First-principles data

DFT (r2SCAN) predicts that C6 Sc6 U1 (R3̄, No. 148) has a shear modulus of 84 GPa and a Young's modulus (Y) of 207 GPa.
r2SCAN+rVV10 gives Sc5 Si1 Te5 (C2/m, No. 12) a shear modulus of 40 GPa and a Young's modulus (Y) of 99 GPa.
DFT (r2SCAN) predicts that Hf3 Mg2 N2 (R3̄m, No. 166) has a shear modulus of 75 GPa and a Young's modulus (Y) of 184 GPa.
r2SCAN+D4 predicts that Cd1 H6 N2 O6 P2 (P2₁, No. 4) has a shear modulus of 23 GPa and a Young's modulus (Y) of 58 GPa.